Calculated properties

* 4H-SiC, carbon-site boron complexed with a native carbon interstitial, 4H polytype, charge 0, spin 1/2, on the quasi-cubic site of C, about Cs symmetry, nucleus: B with 1 C at 1.39 Å and 2 Si at 1.87 to 1.90 Å, part of the defect, 1.39 Å from the atom with the most spin: DD-PBE0 on HSE06 geometries (remark: this charge is never the stable one) isotropic ¹¹B hyperfine coupling a -18.5 MHz, axial ¹¹B hyperfine coupling b (A∥ = a + 2b) 7.46 MHz, quadrupole coupling eQVzz/h of ¹¹B 5.35 MHz, net spin on the atom (in its Voronoi cell) 0.076 electrons
* h-BN, boron–nitrogen divacancy, at the measured lattice, charge -1, spin 1/2, about C2v symmetry, nucleus: B with 3 N at 1.44 to 1.47 Å, 3.81 Å from the atom with the most spin, mean of 2 alike: r²SCAN on HSE06 geometries (remark: in a test radical the isotropic part was over 25% off the all-electron value) isotropic ¹¹B hyperfine coupling a 6.60 MHz, axial ¹¹B hyperfine coupling b (A∥ = a + 2b) 0.79 MHz